reaction Cu(iPr-amd)* → Cu* + iPr-amd* on Al-terminated θ-CuAl2(001) precovered with 3.8 CH3 per nm², 1.83 nm² cell, iPr-amd: N,N'-diisopropylacetamidinate by rev-vdW-DF2 (remark: the surface itself rearranges; the layer rearranges into a lower form than its reference; the search may have missed a lower arrangement of the layer) -> TS Cu···N distance (bond cleavage) 2.74 Å, transition-state imaginary-mode wavenumber with immobile slab atoms, sign dropped 42 cm⁻¹, net Bader charge on the adsorbate in the activated complex -1.68 e, ZPE difference between transition state and initial state -0.02 eV